We ran r2SCAN on the tetragonal WO<sub>3</sub> (001) surface (No. 130) (terminated by half a plane of O, with W, 4 O, W and 2 O beneath, from the bulk band edges) and found that its ionization potential is 8.3 eV. We ran HSE06 on the (001) surface of breyite (CaSiO<sub>3</sub>) (terminated by 2 O, with O beneath, from the bulk band edges) and found that its ionization potential is 7.3 eV. We ran r2SCAN on the (110) surface of CaNb<sub>2</sub>O(P<sub>4</sub>O<sub>13</sub>)(P<sub>2</sub>O<sub>7</sub>) (No. 12) (terminated by 2 O (out of 3 O), with O (out of 3 O) and 2 P beneath, from the bulk band edges) and found that its ionization potential is 9.8 eV. When the (01-12) surface of delafossite LuAgO2 (R-3m) (ending in O over LuAg, from the bulk band edges) is calculated with r2SCAN, the ionization potential is 5.5 eV. We ran r2SCAN on the Cu<sub>2</sub>MgIn<sub>2</sub>S<sub>5</sub> (20-1) surface (No. 8) (terminated by half a plane of Cu, with S and In beneath, from the bulk band edges) and found that its ionization potential is 4.5 eV. When the melilite-type Sr<sub>2</sub>MgGe<sub>2</sub>O<sub>7</sub> (101) surface (terminated by O (out of GeO), with Sr, O, O, Ge (out of GeO) and O beneath, from the bulk band edges) is calculated with HSE06, the ionization potential is 7.3 eV. We ran r2SCAN on the Ga<sub>2</sub>GeSe (001) surface (No. 122) (terminated by half a plane of Ga, with GeSe beneath, from the bulk band edges) and found that its ionization potential is 4.9 eV. We ran HSE06 on the (001) surface of nickelpicromerite (K<sub>2</sub>Ni(SO<sub>4</sub>)<sub>2</sub>·6H<sub>2</sub>O) (H-terminated, with half a plane of H, OH, 2 O, KH and SO<sub>2</sub>H beneath, from the bulk band edges) and found that its ionization potential is 7.4 eV.